| Compound | System | Method | Remark | Result |
|---|---|---|---|---|
| substitutional C at the SiO2/Si(001) interface, Si site, abrupt interface model | 0.42×10¹⁴ per cm² | DFT (r2SCAN) | an idealized interface; this method failed its lab check | segregation energy relative to bulk silicon -0.93 eV; dopant-induced potential step at the SiO2/Si interface (positive when SiO2 bands rise relative to Si) -0.02 eV |
| InAs/GaSb(001) heterojunction with an interfacial Si_Ga defect | 1.33×10¹⁴ per cm² | DFT (r2SCAN) | - | ΔE_seg (GaSb bulk → interface) -0.04 eV |
| Si incorporated on Al or Ga sites at the AlAs/GaAs(001) heterojunction interface | 0.78×10¹⁴ per cm² | DFT (r2SCAN) | - | ΔE_seg (GaAs bulk → interface) 0.06 eV; ΔE_seg (AlAs bulk → interface) -0.05 eV |
| B_Si substitutional impurity at the TiSi(111)∥Si(001) interface | 1.12×10¹⁴ per cm² | DFT (r2SCAN) | the reference site may not be converged; an idealized interface; this method failed its lab check | segregation energy relative to bulk silicon -1.06 eV; ΔE_seg (TiSi bulk → interface) -0.63 eV; partitioning energy (bulk TiSi minus bulk Si) -0.43 eV |
| In in place of Ga at the interface of ErAs(001) on GaAs(001), ending in As | 0.78×10¹⁴ per cm² | DFT (r2SCAN) | an idealized interface; this method failed its lab check on Si and Ge | ΔE_seg (GaAs bulk → interface) -0.21 eV |
| interfacial Sb_Si in the C49-TiSi2(131)/Si(111) contact | 1.3×10¹⁴ per cm² | hybrid DFT (HSE06) | the reference site may not be converged; an idealized interface; the same calculation in r2SCAN failed its lab check | segregation energy relative to bulk silicon -1.25 eV; segregation energy E_seg referenced to C49-TiSi2 bulk (negative = favors interface) -1.76 eV; transfer energy of the impurity from bulk Si to bulk C49-TiSi2 0.51 eV |
| La-for-Co substitution at the CoSi2/Si interface, CoSi2(110) ∥ Si(110) | 0.8×10¹⁴ per cm² | DFT (r2SCAN) | another sort of site lies lower; the contact is strongly strained; an idealized interface; this method failed its lab check | ΔE_seg (CoSi2 bulk → interface) -2.02 eV |
| C_Si substitutional impurity at the ScSi(010)∥Si(001) interface | 1.69×10¹⁴ per cm² | hybrid DFT (HSE06) | another sort of site lies lower; a lone dopant may differ; an idealized interface; the same calculation in r2SCAN failed its lab check | segregation energy relative to bulk silicon -0.56 eV; ΔE_seg (ScSi bulk → interface) -1.41 eV; partitioning energy (bulk ScSi minus bulk Si) 0.85 eV |
| Si0.75Ge0.25/Si(001) heterostructure with an interfacial Ge or Si atom replaced by In | 0.84×10¹⁴ per cm² | DFT (r2SCAN) | the alloy is an ordered stand-in | segregation energy relative to bulk silicon -0.11 eV; ΔE_seg (Si0.75Ge0.25 bulk → interface) 0.06 eV |
| B_Si substitutional impurity at the ZrSi(001)∥Si(111) interface | 0.49×10¹⁴ per cm² | DFT (r2SCAN) | a nearly equal site gives another shift; the contact is strongly strained; the reference site may not be converged; an idealized interface; this method failed its lab check | segregation energy relative to bulk silicon -0.41 eV; ΔE_seg (ZrSi bulk → interface) -0.63 eV |
| Bi in place of Si at the interface of CoSi2(111) on Si(111), type A | 1.95×10¹⁴ per cm² | DFT (r2SCAN) | the contact is strongly strained; an idealized interface; this method failed its lab check | segregation energy relative to bulk silicon -0.49 eV; ΔE_seg (CoSi2 bulk → interface) -1.65 eV; partitioning energy (bulk CoSi2 minus bulk Si) 1.16 eV |
| substitutional Ni on the Mo site at the MoSi2(110)/Si(001) interface | 1.12×10¹⁴ per cm² | hybrid DFT (HSE06) | another sort of site lies lower; an idealized interface; the same calculation in r2SCAN failed its lab check | ΔE_seg (MoSi2 bulk → interface) -1.23 eV; ΔSBH for electrons (doped − undoped) 0.07 eV |
| AlN/GaN(0001) heterojunction with an interfacial Bi_N defect | 2.85×10¹⁴ per cm² | hybrid DFT (HSE06) | - | ΔE_seg (GaN bulk → interface) 0.01 eV; ΔE_seg (AlN bulk → interface) -1.85 eV; impurity transfer energy from bulk GaN to bulk AlN 1.85 eV |
| Sn_Si substitutional defect at the C54 TiSi2(311)/Si(111) interface | 0.43×10¹⁴ per cm² | DFT (r2SCAN) | the contact is strongly strained; an idealized interface; this method failed its lab check | segregation energy relative to bulk silicon -0.49 eV; dopant energy at the interface minus that in bulk C54-TiSi2 -0.84 eV |
| Ge_Si substitutional impurity at the ZrSi(001)∥Si(111) interface | 1.95×10¹⁴ per cm² | hybrid DFT (HSE06) | the contact is strongly strained; an idealized interface; the same calculation in r2SCAN failed its lab check | segregation energy relative to bulk silicon -0.13 eV; ΔE_seg (ZrSi bulk → interface) -0.37 eV; partitioning energy (bulk ZrSi minus bulk Si) 0.25 eV |
| substitutional Pt on the Co site at the CoSi2(001)/Si(001) interface with a half-filled Co layer | 1.69×10¹⁴ per cm² | DFT (r2SCAN) | the contact is strongly strained; an idealized interface; this method failed its lab check | ΔE_seg (CoSi2 bulk → interface) -0.17 eV |